DFT results

At the DFT (PBEsol) level, a pair made of the oxygen interstitial and a vacancy on the silicon sublattice in osmium monosilicide (space group Pm-3m) (remark: not checked against measurements) shows a ΔE_f relative to substitutional O on the Si sublattice of 0.12 eV, a formation energy above that of the most favorable O site, at the Os-rich extreme where the formation energy of a native defect falls to zero of 0.12 eV, a formation energy above that of the most favorable O site, at the Si-rich extreme where the formation energy of a native defect falls to zero of 4.19 eV and a relative formation energy of O (most stable site = 0) at chemical potentials midway between the two limits of 1.89 eV.